Calculations on P on Se's site next to Re on W's site in 2H-WSe2 (space group P63/mmc) (2H polytype, at the measured lattice, charge 0, Cs symmetry) with PBEsol yield a bond length P-Re (at the defect) of 2.427 Å.